Computed values

[DFT-PBEsol] NbW2Mo2Si10 (space group Fmmm): volume = 14 Å³/atom
[rSCAN] CdCl2-type manganese(II) chloride (remark: not the ground state): calculated band gap = 3.2 eV
[DFT-PBE] tetragonal NaLiTe (space group P4/nmm): shear modulus (Hill average) = 14.31 GPa, Young's modulus (Hill average) = 35.73 GPa, elastic constant C11 = 50.07 GPa, elastic constant C12 = 6.02 GPa, elastic constant C13 = 15.22 GPa
[PET-OMat-S (machine-learned potential)] Sc2MnFeO6 (space group R3) (remark: not the ground state; without LO-TO splitting): top optical phonon = 604 cm-1
[DFT-PBEsol] rhombohedral ScAlO₃ (scandium aluminate) (space group R-3c), at 5 GPa: lattice constant a = 5.087 Å, lattice constant c = 12.29 Å, density = 4.338 g/cm³, mean distance to the nearest neighbour = 1.896 Å, shortest distance from Sc to its first shell of neighbours = 2.015 Å, longest distance from Sc to its first shell of neighbours = 2.015 Å; vs lab value: ScAlO3 (perovskite, Pnma) at ambient pressure: density 4.28 g/cm³
[DFT-PBE] tetragonal Y₂ScInN₄ (space group I-4m2), +4.5% biaxial strain in the (001) plane: lattice constant a = 5.008 Å, lattice constant c = 9.189 Å, density = 5.671 g/cm³, mean distance to the nearest neighbour = 2.271 Å, shortest distance from N to its first shell of neighbours = 2.205 Å, longest distance from N to its first shell of neighbours = 2.506 Å
[DFT-r2SCAN] tetragonal TaW₂Nb₂ (space group I4/mmm): calculated band gap = 0.0 eV
[DFT-PBEsol] orthorhombic PtCo₂GaAl₂ (space group Cmmm): density of states at the Fermi level = 0.337 states/eV per atom
[DFT-PBE] monoclinic Li₂TiO₃ (lithium metatitanate) (space group C2/c), -2.4% biaxial strain in the (001) plane (remark: doubtful): hole mass (harmonic mean over directions) = 1.077 m_e
[DFT-PBEsol] orthorhombic potassium niobate, started as Pm: calculated band gap = 2.1 eV
[SevenNet-0+D3(BJ) (machine-learned potential)] rhombohedral InAlSb₂ (space group R3m) (remark: without LO-TO splitting): top optical phonon = 289 cm-1
[DFT-PBE] InGaAsSb (space group Pmm2): lattice constant a = 4.378 Å, lattice constant b = 4.403 Å, lattice constant c = 12.39 Å, density = 5.300 g/cm³, mean distance to the nearest neighbour = 2.658 Å
[revPBE] hexagonal KZnP (space group P6₃/mmc), +2% biaxial strain in the (0001) plane (remark: without LO-TO splitting): top optical phonon = 264 cm-1
[PET-OMat-S (machine-learned potential)] trigonal WNiAl₁₀ (space group P312): volume = 15 Å³/atom
[PBE0@PBE] rhombohedral RbSbF₆ (rubidium hexafluoroantimonate) (space group R-3), on the lattice of CsSbF6: calculated band gap = 8.2 eV
[PET-OMat-S (machine-learned potential)] cubic Cr₂AgTe₄ (space group Fd-3m), +0.5% biaxial strain in the (001) plane: energy relative to the unstrained cell = 0.264 meV/atom, mean in-plane stress, positive in tension = 0.234 GPa
[HSE06@PBE] 2H-SiC (space group P63mc), -1% uniaxial strain along [0001]: calculated band gap = 3.3 eV; vs lab value: unstrained SiC (2H, P63mc): band gap 3.2 eV
[DFT-PBE] rhombohedral ZrSi₂Nb₂N₅ (space group R3m): density = 6.637 g/cm³, mean distance to the nearest neighbour = 2.065 Å, lattice constant a = 2.927 Å, lattice constant c = 40.78 Å, mean distance from the Si site to its 6 nearest neighbours = 2.000 Å
[DFT-r2SCAN] monoclinic Ca₂IrNiO₆ (space group P2₁/c): net moment = 0.1 μB/atom
[DFT-PBE] hexagonal Rh₂Co₃Al₅ (space group P-6m2): density = 6.134 g/cm³, mean distance to the nearest neighbour = 2.580 Å, lattice constant a = 2.732 Å, lattice constant c = 21.67 Å, mean distance from the Rh site to its 12 nearest neighbours = 2.662 Å
[PBE+D3(BJ)] RuIrBr6 (space group P-31m): lattice constant a = 6.470 Å, lattice constant c = 5.862 Å, density = 6.038 g/cm³, mean distance to the nearest neighbour = 2.504 Å
[DFT-r2SCAN] WMoTe₄, ultrathin sheet: ionization energy = 5.0 eV
[PET-MAD-S 1.6 (machine-learned potential)] rhombohedral GeSb₂S₄ (space group R3m) (remark: doubtful: it includes the strain energy of another functional's geometry): energy relative to the I-4m2 structure = -55.59 meV/atom
[DFT-PBE] monoclinic HfSiN₂O (space group Cc): density = 5.415 g/cm³, mean distance to the nearest neighbour = 1.734 Å, lattice constant a = 10.09 Å, lattice constant b = 5.675 Å, lattice constant c = 5.373 Å, β of the conventional cell = 91.46 °